Relaxed structures from a DFT study of interstitial H in amorphous In-Ga oxide (In:Ga = 1:2)

They can include metastable forms and reference structures, such as a clean host or a free molecule. Learned potentials proposed many of the starting structures, and made any amorphous part.

A periodic cell (Ga48HIn24O108, charge +1), relaxed in r2SCAN:
181
Lattice="13.1128 0 0 0 13.1128 0 0 0 13.1128" pbc="T T T"
Ga 6.148 8.597 0.087
O 12.583 12.539 0.066
Ga 1.961 6.981 0.274
O 5.194 4.119 0.399
O 10.799 4.181 0.379
In 11.655 10.719 0.387
O 2.032 10.992 0.383
O 8.081 3.183 0.503
O 11.295 7.111 0.555
In 12.877 3.913 0.66
O 3.24 5.835 0.764
Ga 1.218 12.648 0.805
In 11.382 0.964 0.982
O 2.912 2.7 1.032
In 9.265 7.489 1.004
O 7.713 8.886 1.001
O 5.782 0.638 1.092
O 4.697 8.818 1.208
In 3.96 10.929 1.425
O 0.982 7.891 1.481
O 10.19 9.756 1.455
Ga 4.117 1.41 1.597
Ga 9.421 3.809 1.621
O 13.037 2.046 1.659
In 8.41 10.864 1.695
O 8.351 5.402 1.898
Ga 12.54 6.967 1.894
O 3.234 12.938 1.935
In 3.956 4.341 2.175
O 13.086 5.246 2.219
O 10.188 2.312 2.295
O 10.9 12.545 2.323
O 12.687 10.272 2.434
O 8.304 12.885 2.418
O 5.4 5.952 2.594
O 5.814 11.254 2.613
O 0.68 12.814 2.622
Ga 6.531 13.015 2.63
Ga 4.659 7.678 2.721
O 4.67 2.478 3.032
O 9.862 7.712 2.988
Ga 11.067 9.229 3.07
O 2.821 10.448 3.145
In 1.329 9.058 3.164
Ga 7.002 5.393 3.267
Ga 12.284 11.838 3.431
Ga 0.275 1.495 3.458
O 3.026 7.454 3.506
O 12.399 7.912 3.502
In 9.856 0.798 3.684
Ga 0.791 4.624 3.716
O 8.16 10.202 3.733
O 2.545 4.146 3.768
O 7.079 3.666 3.907
O 5.826 8.483 3.947
In 2.374 12.373 3.911
O 12.823 3.176 4.12
Ga 6.335 10.237 4.09
O 6.201 0.497 4.37
O 1.908 1.339 4.441
Ga 9.469 6.673 4.412
O 10.966 10.573 4.392
O 12.066 0.421 4.46
Ga 5.802 2.385 4.524
O 10.043 4.902 4.535
O 7.639 6.473 4.617
H 4.755 12.831 4.833
Ga 9.261 10.999 4.939
O 0.474 5.777 5.044
Ga 2.845 2.832 5.108
Ga 11.335 3.589 5.114
O 0.67 11.514 5.136
O 4.048 12.222 5.148
O 8.942 12.772 5.144
O 9.999 2.331 5.251
O 1.351 8.506 5.276
Ga 2.943 7.42 5.357
In 8.466 3.717 5.513
Ga 6.102 7.48 5.53
In 12.515 7.424 5.602
O 5.006 6.029 5.679
O 10.38 7.54 5.731
O 4.544 2.8 5.837
O 6.376 10.859 5.862
Ga 7.393 0.242 5.957
O 7.104 2.089 6.087
O 4.264 8.506 6.125
In 12.701 12.822 6.38
O 1.815 3.452 6.554
O 12.144 4.099 6.651
O 2.462 6.172 6.725
In 1.092 10.033 6.662
O 9.161 10.304 6.664
Ga 0.843 5.065 6.751
Ga 4.768 11.485 6.751
O 7.2 8.081 6.911
O 12.242 9.067 6.946
O 7.527 4.732 7.04
Ga 10.41 8.945 6.95
Ga 4.191 5.888 7.301
O 3.152 10.667 7.393
Ga 7.312 9.893 7.481
O 10.909 12.783 7.545
O 13.009 1.329 7.596
In 6.09 3.156 7.631
O 12.76 6.347 7.605
O 7.825 12.621 7.583
O 5.104 13.071 7.578
In 8.334 6.441 7.892
Ga 4.152 8.989 7.898
Ga 1.232 2.493 8.032
O 0.714 11.585 8.101
O 5.592 10.194 8.229
O 9.676 7.961 8.325
Ga 9.437 11.762 8.301
Ga 11.685 4.477 8.392
O 1.533 8.839 8.43
O 4.922 4.666 8.468
O 9.879 5.038 8.576
O 4.338 7.256 8.611
Ga 11.514 1.046 8.669
Ga 3.955 0.709 8.759
O 7.803 2.465 8.768
Ga 0.148 7.673 8.772
O 0.426 4.004 8.863
O 2.484 1.657 8.969
O 10.924 2.724 8.963
O 10.781 10.5 9.009
O 8.219 10.387 9.09
Ga 9.229 3.42 9.224
Ga 2.305 10.891 9.152
In 7.213 0.516 9.313
O 5.378 1.823 9.331
O 7.195 6.533 9.71
In 12.535 11.246 9.729
Ga 10.24 8.9 9.777
O 3.578 9.565 9.815
Ga 5.571 5.631 9.929
O 3.538 12.298 9.922
O 9.2 12.962 9.851
O 11.975 8.271 9.996
O 1.084 6.661 10.103
O 11.964 0.096 10.217
In 2.924 7.598 10.216
In 5.226 10.649 10.37
O 1.205 10.836 10.677
O 6.535 12.184 10.682
In 0.854 4.656 10.826
O 11.728 5.367 10.862
Ga 5.516 2.482 11.085
O 9.2 3.53 11.083
O 6.132 4.205 11.067
O 4.295 6.275 11.094
Ga 7.827 7.325 11.245
O 9.139 8.639 11.227
In 8.233 10.674 11.248
Ga 10.439 12.913 11.218
O 2.855 3.933 11.414
O 6.437 9.339 11.502
O 7.009 1.39 11.653
Ga 3.404 12.903 11.703
Ga 10.281 4.853 11.834
In 12.363 7.273 11.796
O 10.313 11.191 11.83
O 4.17 1.509 11.86
O 0.517 3 12.109
Ga 8.594 2.17 12.207
O 2.381 8.304 12.154
Ga 1.364 9.844 12.248
O 8.939 6.09 12.293
Ga 2.318 2.399 12.403
Ga 4.012 4.989 12.384
O 12.745 9.305 12.437
O 1.932 0.517 12.49
O 10.037 1.072 12.48
O 4.641 11.753 12.522
O 6.548 6.9 12.56
Ga 6.312 12.85 12.569
O 0.611 5.87 12.695
O 7.656 11.666 13.024
In 7.05 4.914 13.052

A periodic cell (Ga48HIn24O108, charge +1), relaxed in HSE06:
181
Lattice="13.1128 0 0 0 13.1128 0 0 0 13.1128" pbc="T T T"
Ga 6.167 8.604 0.077
O 12.554 12.533 0.066
Ga 1.951 6.992 0.294
O 5.188 4.146 0.413
O 10.788 4.177 0.405
In 11.628 10.721 0.361
O 2.03 11 0.361
O 8.077 3.203 0.481
O 11.272 7.123 0.613
In 12.853 3.917 0.669
O 3.217 5.827 0.77
Ga 1.187 12.634 0.785
In 11.36 0.971 0.97
O 2.933 2.699 1.03
O 7.735 8.874 0.99
O 5.79 0.628 1.101
In 9.239 7.449 1.05
O 4.729 8.826 1.214
In 3.958 10.943 1.427
O 0.979 7.892 1.509
O 10.192 9.79 1.465
Ga 4.132 1.41 1.603
Ga 9.399 3.808 1.623
O 12.99 2.06 1.663
In 8.404 10.857 1.693
O 8.332 5.402 1.9
Ga 12.539 6.976 1.928
O 3.265 12.941 1.96
In 3.955 4.342 2.181
O 13.1 5.253 2.203
O 10.144 2.302 2.282
O 10.901 12.583 2.323
O 12.686 10.295 2.432
O 8.296 12.86 2.423
O 5.39 5.952 2.613
O 5.796 11.252 2.638
O 0.688 12.834 2.601
Ga 6.528 13.002 2.643
Ga 4.675 7.689 2.728
O 4.689 2.495 3.017
O 9.856 7.738 3.005
Ga 11.063 9.259 3.064
O 2.802 10.472 3.124
In 1.315 9.098 3.152
Ga 6.99 5.396 3.284
Ga 0.268 1.509 3.447
Ga 12.281 11.863 3.41
O 3.042 7.485 3.506
O 12.384 7.943 3.51
In 9.852 0.803 3.672
Ga 0.797 4.636 3.705
O 8.15 10.225 3.736
O 2.542 4.139 3.766
O 7.073 3.671 3.918
In 2.376 12.395 3.899
O 5.843 8.468 3.963
O 12.824 3.196 4.113
Ga 6.333 10.225 4.098
O 12.073 0.437 4.447
O 6.208 0.511 4.378
O 1.893 1.356 4.439
Ga 9.489 6.667 4.409
O 10.947 10.614 4.36
Ga 5.785 2.395 4.527
O 10.039 4.891 4.49
O 7.669 6.468 4.608
H 4.742 12.84 4.844
Ga 9.254 11.022 4.934
O 0.49 5.823 5
Ga 2.821 2.844 5.127
Ga 11.33 3.605 5.092
O 0.681 11.554 5.129
O 8.941 12.795 5.132
O 10.002 2.345 5.236
O 4.033 12.24 5.153
Ga 2.905 7.466 5.341
O 1.353 8.558 5.259
In 8.469 3.72 5.492
Ga 6.139 7.458 5.543
In 12.524 7.464 5.605
O 4.522 2.786 5.834
O 5.197 5.93 5.761
O 10.387 7.494 5.753
O 6.342 10.815 5.874
Ga 7.407 0.281 5.95
O 7.093 2.115 6.095
O 4.297 8.414 6.138
In 12.709 12.853 6.353
O 1.773 3.476 6.567
O 12.126 4.19 6.617
O 2.53 6.153 6.643
In 1.051 10.069 6.645
Ga 0.862 5.122 6.7
O 9.151 10.309 6.652
Ga 4.753 11.476 6.746
O 12.195 9.173 6.822
O 7.233 8.071 6.924
Ga 10.392 8.944 6.915
O 7.652 4.687 7.101
Ga 4.239 5.912 7.289
O 3.167 10.612 7.38
O 12.894 6.454 7.532
Ga 7.306 9.882 7.482
O 10.934 12.72 7.533
O 12.961 1.347 7.585
In 6.098 3.166 7.637
O 7.827 12.639 7.56
O 5.08 13.035 7.602
In 8.377 6.44 7.905
Ga 4.171 8.97 7.893
Ga 1.194 2.501 8.038
O 0.747 11.627 8.078
O 5.596 10.163 8.249
O 9.697 7.976 8.317
Ga 9.434 11.742 8.297
Ga 11.645 4.334 8.366
O 1.477 8.935 8.435
O 4.952 4.671 8.472
Ga 11.466 1.003 8.649
O 4.323 7.253 8.621
O 9.921 5.04 8.658
Ga 3.929 0.684 8.768
O 7.747 2.464 8.817
Ga 0.239 7.64 8.832
O 2.462 1.645 8.921
O 10.82 2.662 8.86
O 0.333 3.956 8.915
O 8.215 10.415 9.075
O 10.799 10.496 9.065
Ga 2.282 10.805 9.14
Ga 9.175 3.432 9.222
In 7.2 0.489 9.293
O 5.358 1.795 9.324
O 7.232 6.489 9.718
In 12.556 11.305 9.666
Ga 10.303 8.869 9.776
O 3.582 9.541 9.832
O 9.216 12.996 9.802
Ga 5.616 5.576 9.949
O 3.517 12.276 9.934
O 1.226 6.603 10.044
O 12.007 8.183 10.018
O 11.939 0.105 10.213
In 3.015 7.573 10.287
In 5.212 10.663 10.359
O 1.172 10.821 10.662
O 6.539 12.175 10.678
In 0.831 4.67 10.841
O 11.745 5.375 10.956
Ga 5.521 2.444 11.07
O 9.229 3.497 11.081
O 6.155 4.159 11.084
O 4.367 6.247 11.125
Ga 7.88 7.276 11.246
O 9.145 8.621 11.185
In 8.215 10.635 11.242
Ga 10.407 12.903 11.205
O 2.832 3.945 11.423
O 6.411 9.363 11.505
O 7 1.366 11.672
Ga 3.393 12.906 11.704
O 4.146 1.516 11.842
Ga 10.279 4.823 11.85
O 10.256 11.202 11.846
In 12.305 7.273 11.869
O 0.52 3.026 12.137
Ga 8.579 2.162 12.205
O 2.374 8.309 12.17
Ga 1.347 9.845 12.236
O 8.958 6.07 12.309
Ga 2.314 2.405 12.413
Ga 3.988 4.976 12.401
O 1.929 0.522 12.506
O 10.022 1.063 12.473
O 12.733 9.298 12.461
O 4.634 11.772 12.531
O 6.593 6.907 12.558
Ga 6.314 12.829 12.579
O 0.61 5.915 12.685
O 7.635 11.627 13.024
In 7.031 4.915 13.055
